r2SCAN+rVV10 gives Cu2HgGeTe2S2 (C2, No. 5) a modulus of rigidity (G) of 25 GPa and a modulus of elasticity of 66 GPa.

r2SCAN gives Y5Si4 (P21/c, No. 14) a modulus of rigidity (G) of 44 GPa and a modulus of elasticity of 111 GPa.

r2SCAN+rVV10 gives ScFeSi (Pnma) a modulus of rigidity (G) of 66 GPa and a modulus of elasticity of 165 GPa.

r2SCAN gives ScNbSb (I4/mmm) a modulus of rigidity (G) of 50 GPa and a modulus of elasticity of 131 GPa.

r2SCAN gives dolomite-type MgSn(BO3)2 a modulus of rigidity (G) of 91 GPa and a modulus of elasticity of 228 GPa.

r2SCAN+rVV10 gives yttrium oxytelluride (I4/mmm, No. 139) a modulus of rigidity (G) of 45 GPa and a modulus of elasticity of 116 GPa.

r2SCAN+rVV10 predicts that Ca2CuGa (Pmc21) has a modulus of rigidity (G) of 19 GPa and a modulus of elasticity of 50 GPa.

r2SCAN gives skutterudite cobalt triarsenide (Im-3, No. 204) a modulus of rigidity (G) of 97 GPa and a modulus of elasticity of 231 GPa.

r2SCAN gives Ca2LaGe4 (Immm, No. 71) a modulus of rigidity (G) of 39 GPa and a modulus of elasticity of 95 GPa.

r2SCAN+rVV10 gives Heusler Co2NbAl (Fm-3m, No. 225) a modulus of rigidity (G) of 113 GPa and a modulus of elasticity of 287 GPa.

r2SCAN gives Ag8Zn3Sc4ZrF28 (P1, No. 1) a modulus of rigidity (G) of 21 GPa and a modulus of elasticity of 55 GPa.

r2SCAN gives Zr4NbC5 (I4/mmm, No. 139) a modulus of rigidity (G) of 185 GPa and a modulus of elasticity of 444 GPa.

r2SCAN gives NiIr2 (Immm, No. 71) a modulus of rigidity (G) of 170 GPa and a modulus of elasticity of 435 GPa.

r2SCAN predicts that LaLuO2 (R-3m, No. 166) has a modulus of rigidity (G) of 96 GPa and a modulus of elasticity of 232 GPa.

r2SCAN predicts that Rh3Se8 (R-3, No. 148) has a modulus of rigidity (G) of 54 GPa and a modulus of elasticity of 135 GPa.

r2SCAN predicts that HfMnFe4 (F-43m, No. 216) has a modulus of rigidity (G) of 78 GPa and a modulus of elasticity of 197 GPa.

r2SCAN gives Ca3LaPd4 (P4/mmm, No. 123) a modulus of rigidity (G) of 24 GPa and a modulus of elasticity of 63 GPa.

r2SCAN gives CuScW2O8 (C2/c, No. 15) a modulus of rigidity (G) of 53 GPa and a modulus of elasticity of 142 GPa.

r2SCAN predicts that CaCu2Zn9 (I41/amd, No. 141) has a modulus of rigidity (G) of 46 GPa and a modulus of elasticity of 119 GPa.

r2SCAN+rVV10 predicts that beta-sodium metaaluminate has a modulus of rigidity (G) of 46 GPa and a modulus of elasticity of 117 GPa.

r2SCAN gives La6InSi2 (Immm, No. 71) a modulus of rigidity (G) of 21 GPa and a modulus of elasticity of 54 GPa.

r2SCAN predicts that X1-lanthanum oxyorthosilicate has a modulus of rigidity (G) of 45 GPa and a modulus of elasticity of 117 GPa.

r2SCAN+rVV10 gives vanadium(III) oxybromide (Pmmn, No. 59) a modulus of rigidity (G) of 27 GPa and a modulus of elasticity of 68 GPa.

r2SCAN predicts that TiNbSbO6 (P-1, No. 2) has a modulus of rigidity (G) of 63 GPa and a modulus of elasticity of 159 GPa.